S trapped at a vacancy of Si in RhSi (Pnma, no. 62) was studied in PBEsol on rescaled r2SCAN geometries (remark: not checked against measurements), where its log10 of the vacancies per host atom needed to trap half of the S (100 °C) equals -75.9, its log10 of the vacancies per host atom needed to trap half of the S (400 °C) equals -42.4 and its log10 of the vacancies per host atom needed to trap half of the S (800 °C) equals -26.9.

A surface Zr atom (bonded to 6 O, and to C of the adsorbate; 1.2 Å below the adsorbate-free surface's top heavy atom) beside the adsorbed product of the step O-Zr(NMe2)3* → O-Zr(NMe2)(NMeCH2)* + HNMe2 (earlier: Zr(NMe2)4 binds at O-H and loses NMe2 as HNMe2) on surface-hydroxylated m-ZrO₂(1̄11) (4.5 OH_br/nm²) (0.75 nm⁻² coverage) was studied in r2SCAN on r2SCAN+rVV10 geometries (remark: the product may have lower forms), where its Bader charge of Zr (ground state) equals 2.60 e and its Bader charge of Zr (with the core hole, counting its charge) equals 2.58 e.

a regular Hf-O bond near the interface of HfO₂-covered Si(001) (1.7 Å into the amorphous HfO2 from interface 1, the upper (001) face of Si against HfO2, total charge 0, reaction: Hf-O + NH3 → Hf-NH2 + H-O) was studied in r2SCAN + transition-state theory with a kT/h prefactor (remark: one path at one site in one model; the bonds that change differ from those named; not checked against measurements), where its log10 of the zero-point-corrected forward rate per second (at 125 °C) equals -5.4, its log10 of the zero-point-corrected forward rate per second (at 400 °C) equals 2.3, its log10 of the zero-point-corrected reverse rate per second (at 125 °C) equals 7.4 and its log10 of the zero-point-corrected reverse rate per second (at 400 °C) equals 9.9.

Within LAK on r2SCAN geometries, a Zn atom (bonded to 4 O; 3.14 Å from the defect) at interstitial H (charge +1; as a hydroxyl; nearest metals Zn at 2.3 Å, Zn at 2.5 Å, Zn at 2.8 Å, Ga at 3.1 Å and Zn at 3.1 Å) in amorphous In-Ga-Zn-O (In:Ga:Zn = 3:1:2) (remark: such values missed their lab check; a learned potential made the glass) is found to have a quadrupole coupling C_Q of ⁶⁷Zn of -20.4 MHz.

monoclinic P21/c HfO₂ co-doped with Mg (6.25%) and Nb (12.5%) on the cation sublattice (zero external stress, random alloy modelled by one Hf₂₆Nb₄Mg₂O₆₄ SQS) was studied in r2SCAN+rVV10, where its mean Born effective charge of Nb equals 6.05 e, its mean Born effective charge of Hf equals 5.18 e, its mean Born effective charge of Mg equals 2.41 e and its mean Born effective charge of O equals -2.56 e.

A Ga atom (bonded to 4 O; 3.27 Å from the defect) at interstitial H (charge +1; as a hydroxyl; nearest metals Zn at 2.4 Å, Zn at 2.4 Å, Zn at 2.4 Å, Zn at 2.7 Å and Ga at 2.7 Å) in amorphous Ga-Zn oxide (Ga:Zn = 1:1) was studied in r2SCAN (remark: such values missed their lab check; a learned potential made the glass), where its quadrupole coupling C_Q of ⁷¹Ga equals 15.3 MHz and its field-gradient asymmetry η equals 0.17.

Within ωB97X-D3(BJ), the entrance-channel complex of the gas-phase RuOF₄ + N₂H₄ → Ru(NH₂NH)(OH)F₄ addition (singlet spin state) is found to have a H-N distance (bond that the reaction breaks) of 1.02 Å, a H-N Mayer bond order (bond that the reaction breaks) of 0.94, a Ru-N distance (bond that the reaction forms) of 2.12 Å, a Ru-N Mayer bond order (bond that the reaction forms) of 0.69, a H-O distance (bond that the reaction forms) of 2.46 Å and a H-O Mayer bond order (bond that the reaction forms) of 0.00.

Within r2SCAN+rVV10, a surface In atom (bonded to 5 O, and to N of the adsorbate; 1.0 Å below the adsorbate-free surface's top heavy atom; one of 2 alike) beside intact adsorbed Hf(NMe2)4 on pristine bixbyite-type In₂O₃(111) (0.56 nm⁻² coverage) is found to have a shortest bond length In-O of 2.14 Å, a longest bond length In-O of 2.31 Å and a bond length In-N (to the adsorbate) of 2.30 Å.

Within RPBE on rescaled rev-vdW-DF2 geometries, Ta in place of one Ti atom 4.6 Å below the Si/Ti-terminated C54-TiSi2(131) surface (axes a < b < c) (remark: the same calculation in rev-vdW-DF2 missed its lab check on pure metals) is found to have a substitution energy (Ta taken from solid Ta, Ti returned to solid Ti) of 0.15 eV.

the binding of CH₂N₅⁻ to [Cd(CH₂N₅)(H₂O)₅]⁺ in water to form [Cd(CH₂N₅)₂(H₂O)₄] and H₂O (ligand, in any protonation state: 5-aminotetrazolate) was studied in PBE0-D3(BJ)/SMD//B3LYP-D4 with 12 explicit outer waters (remark: the same calculation in ωB97M-V/SMD missed its lab check; the method's mean absolute error on like measurements is 3.3 log units), where its log10 of the binding constant at 25 °C equals 0.9.

near-interface N_O plus H in an a-SiO₂/a-InGaZnO₄ stack (within non-crystalline InGaZnO₄, 6.5 Å from interface no. 1) was studied in HSE06 (remark: one site in one model; not checked against measurements), where its binding energy (positive if bound) relative to a free H atom (charge 0 before and after) equals 4.41 eV and its binding energy (positive if bound) relative to a free H atom (Fermi level at the CBM of amorphous InGaZnO4) equals 3.57 eV.

Within r2SCAN, an O atom (neighbours Zn at 1.85 Å (which has 3 O), Ga at 1.85 Å (4 O), Zn at 2.00 Å (4 O), Zn at 2.40 Å (4 O); 3.93 Å from the defect) at an O vacancy (charge +2; the missing O was bonded to 1 In and 3 Zn; nearest metals Zn at 2.2 Å, In at 2.3 Å, Zn at 2.3 Å, Zn at 2.9 Å and Zn at 3.7 Å) in amorphous In-Ga-Zn-O (In:Ga:Zn = 5:1:6) (remark: not checked against measurements; a learned potential made the glass; includes a lasting rearrangement of the glass; without the cell's charged background, about 0.2 eV higher per unit of positive charge; with the core hole its sign may differ) is found to have an initial-state O 1s binding-energy shift (relative to its element's mean in the defect-free film) of 0.73 eV and an initial-state O 1s binding-energy shift (relative to the same atom without the defect) of 0.89 eV.

The oxygen-gallium pair (Oᵢ–Ga_Al) in alpha-Al₂O₃ (charge -1, spin 1/2, about C1 symmetry, nucleus: O with 3 Al at 1.85 to 1.98 Å and 1 O at 1.86 Å, part of the defect and with the most spin) was studied in DD-PBE0 on HSE06 geometries (remark: this charge is never the stable one), where its isotropic ¹⁷O hyperfine coupling a equals -63.8 MHz, its axial ¹⁷O hyperfine coupling b (A∥ = a + 2b) equals -88.3 MHz, its quadrupole coupling eQVzz/h of ¹⁷O equals -6.21 MHz and its net spin on the atom (in its Voronoi cell) equals 0.493 electrons.

Within r2SCAN, a Ga atom (with a share of the trapped electrons; neighbours O at 1.90, 1.92 and 1.94 Å; nearest metal In at 2.65 Å; 1.74 Å from the defect) at an O vacancy with one H 3.2 Å away (charge -1; as H on metal; the missing O was bonded to 1 In and 2 Ga; the metals nearest to the vacant site are In at 1.7 Å, Ga at 1.7 Å, Ga at 2.2 Å, Ga at 2.6 Å and Ga at 3.5 Å) in amorphous InGaO_x (In/Ga = 1/1) (remark: such values missed their lab check; a learned potential made the glass; metals trap two of the electrons, and in HSE06 such forms are almost never as stable as charge +1; includes a lasting rearrangement of the glass) is found to have a quadrupole coupling C_Q of ⁷¹Ga of -24.8 MHz and a field-gradient asymmetry η of 0.54.

indium- and antimony-doped TiO₂ anatase (1 In and 1 Sb in place of titanium in 16 formula units) (stress-free Pm cell, most stable ordering found, in the frame of the ideal anatase cell with a ≤ b) was studied in LDA (remark: the same calculation in r2SCAN+rVV10 missed its lab check; functionals disagree on whether it's polar; the cell is polar, so this may be a frozen ferroelectric's response), where its soft-mode frequency along a equals 36 cm-1, its soft-mode frequency along b equals 244 cm-1, its soft-mode frequency along c equals 320 cm-1, its soft-mode share of the ionic permittivity along a equals 0.61, its soft-mode share of the ionic permittivity along b equals 0.54 and its soft-mode share of the ionic permittivity along c equals 0.21.

Within r2SCAN, the fluorine-boron pair (F_O–B_Be) in wurtzite BeO (charge -2, C1 symmetry, atom: the defect's B, with 1 O and 4 Be as neighbours) is found to have a single-atom (Einstein) wavenumber (stiffest axis, with all other atoms held) of 888 cm-1, a single-atom (Einstein) wavenumber (middle axis, with all other atoms held) of 714 cm-1 and a single-atom (Einstein) wavenumber (softest axis, with all other atoms held) of 526 cm-1.

Within rev-vdW-DF2, the band of the symmetric C-H stretch of CH3 bonded to Si (3 modes per cell) at the reacting site before the step O-SiMe3* + AlMe2(OiPr) → O-AlMe(OiPr)* + SiMe4 (earlier: SiMe3(NMe2) binds at O-H and loses NMe2 as HNMe2) on (101)-oriented alpha-cristobalite SiO₂ with 4.9 Q3 Si-OH surface sites per nm² (slab model with a cell area of 1.6 nm²) (remark: such values missed their lab check in r2SCAN+rVV10) is found to have a harmonic wavenumber (intensity-weighted mean) of 2931 cm-1.

the uptake of one H₃PO₄ by [Ta(HPO₄)(OH)₄(H₂O)]⁻ in water, releasing 2 H₂O and forming [Ta(HPO₄)(H₂PO₄)(OH)₃]⁻ (ligand, in any protonation state: phosphate) was studied in ωB97M-V/SMD//B3LYP-D4 with 12 explicit outer waters (remark: not checked against measurements, and ωB97M-V/SMD's mean absolute error on binding constants is 2.5 log units), where its log10 of the equilibrium constant at 25 °C equals 4.7 and its standard Gibbs energy of reaction at 25 °C equals -26.9 kJ/mol.

a Si dangling bond (backed by three O) with added CH3 near the interface of SiO2 on Si0.75Ge0.25(110) strained to Si (within non-crystalline SiO₂, 4.3 Å from interface no. 2) was studied in HSE06 (remark: one site in one model), where its net spin moment (charge state 0) equals 0.00 μB.

Within transition-state theory on HSE06-D3(BJ)//r2SCAN+rVV10 with a ωB97M-V cluster correction, the etch step (*N)2(*NH)SiF + HF(g) → (*N)(*NH)SiF2 + *NH (HF breaking the Si-N back bond (to *N)) on β-Si₃N₄(0001) slab covered with 6.0 F/nm² and 6.0 NH/nm² (lateral cell size: 1.50 nm²) (remark: r2SCAN+rVV10 missed its lab check on barriers) is found to have a log10 of the rate of crossing the barrier in s⁻¹ (from the gas at 1 Torr, per free site, 25 °C) of -15.3, a log10 of the rate of crossing the barrier in s⁻¹ (from the gas at 1 Torr, per free site, 250 °C) of -7.8, a log10 of the rate of crossing the barrier in s⁻¹ (from the gas at 1 Torr, per free site, 600 °C) of -3.8 and a log10 of the rate constant of crossing the barrier in s⁻¹ (from the adsorbed state, 25 °C) of -8.1.

Ru₄₈Al₁₂N₄₀ as a non-crystalline solid (generated by melt quenching) was studied in r2SCAN on PBEsol geometries (remark: some light atoms bonded to each other; not fully relaxed; a learned potential made the glass), where its rough share of the projected density of states at the Fermi level (on Ru) equals 91 %, its rough share of the projected density of states at the Fermi level (on Al) equals 0.0 % and its rough share of the projected density of states at the Fermi level (on N) equals 9 %.

Within r2SCAN-D4//ωB97X-D3(BJ), the gas-phase dissociative ionization e⁻ + V(NtBu)I3 → V(NtBu)I2⁺ + I + 2 e⁻ (remark: not checked against measurements; includes a large, rough spin-orbit shift) is found to have a thermochemical threshold energy at 0 K of 10.34 eV.

The band of the skeletal bend at CH bonded to two C and Hf (mixed with the bend of CH bonded to two C and Hf; skeletal bend at Hf bonded to five C, two N and two Si; the higher in wavenumber of 2 such; one mode per cell) at the reacting site after the step HfCp(NMe2)3 → Hf(C5H5)(NMe2)2* + NMe2* on p(2×2) buckled-dimer reconstruction of clean Si(100) (slab model with a cell area of 1.2 nm²) was studied in rev-vdW-DF2 (remark: not checked against measurements; the product may have lower forms), where its infrared intensity (per cell, field normal to the surface) equals 0.3 km/mol.

Within LAK on r2SCAN geometries, a Zn atom (bonded to 3 O and 1 H; to 5 O without the defect; 1.71 Å from the defect) at an O vacancy holding two H (charge +2; as one H on metal and a hydroxyl; the missing O was bonded to 1 In, 1 Ga and 2 Zn; nearest metals Zn at 1.9 Å, Zn at 2.0 Å, Ga at 2.2 Å, In at 2.4 Å and Ga at 3.5 Å) in amorphous In-Ga-Zn-O (In:Ga:Zn = 1:4:1) (remark: such values missed their lab check; a learned potential made the glass; the structure isn't a minimum in HSE06) is found to have a quadrupole coupling C_Q of ⁶⁷Zn of -24.6 MHz.